Calculated properties

LiSrScCl6 (P-31c); r2SCAN+rVV10; m<sub>e</sub>* (∥ ab) 13 mₑ; electron effective mass m<sub>e</sub>* along the c direction 27 mₑ
Cu<sub>2</sub>CdSnTe<sub>3</sub>S (Cm, No. 8); r2SCAN+rVV10; electron effective mass along [010] 0.19 mₑ; effective mass m<sub>n</sub>* for electrons 25° away from the c axis 0.19 mₑ; m<sub>e</sub>* at 25° from the (100) plane normal 0.24 mₑ
AgAl<sub>11</sub>O<sub>17</sub> (Ama2, No. 40); r2SCAN; electron effective mass m<sub>e</sub>* along the c direction 0.68 mₑ; electron effective mass along [010] 0.73 mₑ; m<sub>e</sub>*[100] 0.82 mₑ
K<sub>4</sub>PaNp<sub>3</sub>O<sub>12</sub> (C2/m, No. 12); r2SCAN; electron effective mass m<sub>e</sub>* along the c direction 2.7 mₑ; effective electron mass along a* 36 mₑ; electron effective mass along [010] 36 mₑ
MoOBr<sub>3</sub> (molybdenum(V) oxybromide) (P2<sub>1</sub>/c, No. 14); r2SCAN+U+rVV10; m<sub>e</sub>*[100] 1.5 mₑ
orthorhombic yttrium molybdate (Pbcn, No. 60); r2SCAN; electron effective mass along [010] 1.3 mₑ; electron effective mass m<sub>e</sub>* along the c direction 1.3 mₑ; m<sub>e</sub>*[100] 19 mₑ
Ta2VO6 (P42/mnm); r2SCAN+U; m<sub>e</sub>* (∥ ab) 5.8 mₑ; electron effective mass m<sub>e</sub>* along the c direction 0.96 mₑ
ScTeBr (Pmmn, No. 59); r2SCAN+rVV10; m<sub>e</sub>*[100] 1.0 mₑ; electron effective mass along [010] 1.0 mₑ; electron effective mass m<sub>e</sub>* along the c direction 2.2 mₑ
Rb<sub>2</sub>CuCl<sub>3</sub>F (Amm2, No. 38); r2SCAN+rVV10; electron effective mass along [010] 3.9 mₑ; electron effective mass m<sub>e</sub>* along the c direction 29 mₑ
C<sub>14</sub>H<sub>10</sub>O<sub>2</sub> (P-1, No. 2); r2SCAN+rVV10; electron effective mass m<sub>e</sub>* (16° off the b-axis) 9.7 mₑ; m<sub>e</sub>* at 25° from the (100) plane normal 18 mₑ; effective mass of electrons at an angle of 18° to [10−1] 29 mₑ
MnGeS3 (P21/c); r2SCAN+rVV10; electron effective mass at 10° from c* 1.8 mₑ; electron effective mass along [010] 4.6 mₑ; electron m* at 10° relative to the a axis 5.9 mₑ
Bi<sub>2</sub>Pd(SeO<sub>3</sub>)<sub>4</sub> (P2<sub>1</sub>/c, No. 14); r2SCAN; effective mass m<sub>n</sub>* for electrons 4° away from the c axis 3.8 mₑ; electron effective mass along [010] 4.8 mₑ
AgCmS2 (P21/c); r2SCAN; electron effective mass along [010] 0.42 mₑ; electron m* at 11° relative to the a axis 0.46 mₑ; electron effective mass at 11° from c* 1.2 mₑ
monazite-type praseodymium orthophosphate; r2SCAN; m<sub>e</sub>* at 7° from the (100) plane normal 0.89 mₑ; effective mass m<sub>n</sub>* for electrons 7° away from the c axis 2.6 mₑ; electron effective mass along [010] 3.8 mₑ
chalcopyrite AGS; r2SCAN; m<sub>e</sub>* (∥ ab) 0.20 mₑ; electron effective mass m<sub>e</sub>* along the c direction 0.18 mₑ
MnSO<sub>4</sub> (manganese sulphate) (Pnma, No. 62); r2SCAN+U; m<sub>e</sub>*[100] 0.58 mₑ; electron effective mass m<sub>e</sub>* along the c direction 0.61 mₑ; electron effective mass along [010] 0.66 mₑ